SrBaGe6 (P-6m2)
functional: r2SCAN, for the best-conducting or the mean polarisation
energy of the lowest-lying plasmon mode for the most conducting or the mean polarization: 12.51 eV

TiCuKS3 (Cmcm)
functional: r2SCAN meta-GGA
formation enthalpy: -1.29 eV per atom